Al1 N4 Sc2 Y1 in Cm, +1.5% biaxial strain parallel to (100), zero out-of-plane strain by r2SCAN+rVV10 → effective mass of electrons 0.32 m₀
ordered AlTe₀.₅Se₀.₅ in R3m by LDA (remark: doubtful) → effective mass of electrons 0.37 m₀
C2 Hf1 Si1 in P3m1, -1.5% isotropic strain within the (112̄0) plane by PBE → effective mass of electrons 0.53 m₀
As1 Ba2 Bi1 Cd2 F2 in P4mm by PBE → effective mass of electrons 0.20 m₀
Bi2RuTiO6 in R3 by LDA (remark: doubtful: the gap is so narrow that the bands may be inverted) → effective mass of electrons 0.26 m₀
Ge3SiO8 in R-3, +2.4% biaxial strain in the (0001) plane, other dimensions held by PBEsol → effective mass of electrons 0.16 m₀
ordered W₀.₅Mo₀.₅O₃ in Cmcm, Cmcm configuration, 100% heteroatomic pairs by PBEsol (remark: doubtful: the gap is so narrow that the bands may be inverted) → effective mass of electrons 0.24 m₀
ordered Al₀.₆₂₅In₀.₁₂₅Ga₀.₂₅Sb₀.₂₅As₀.₇₅ in Pm by r2SCAN+rVV10 (remark: doubtful) → effective mass of electrons 0.11 m₀
In4 N5 Y1 in I4/m, +1.5% biaxial strain parallel to (001), zero out-of-plane strain by r2SCAN → effective mass of electrons 0.11 m₀
Al1 Ga2 In3 N6 in P3m1 by PBE+D3(BJ) (remark: doubtful: the gap is so narrow that the bands may be inverted) → effective mass of electrons 0.08 m₀
ordered Zr₀.₅Ti₀.₅O₂ in C2/m, -1.5% biaxial strain parallel to (001), zero out-of-plane strain by PBE → effective mass of electrons 0.76 m₀
O8 Sc1 Ta2 Y1 in P2 by LDA → effective mass of electrons 2.54 m₀
Hf1 O8 Si1 Ti2 in Pm by PBEsol → effective mass of electrons 1.08 m₀
Mg3 Pb3 S8 Zn2 in C2/m by LDA (remark: doubtful) → effective mass of electrons 0.30 m₀
Cr2 O2 Se2 Zn1 in Cm, ferromagnetic configuration by PBEsol (remark: doubtful: the gap is so narrow that the bands may be inverted) → effective mass of electrons 0.56 m₀
ordered Sn₀.₅Si₀.₅O₂ in P4̄2₁m by r2SCAN → effective mass of electrons 0.31 m₀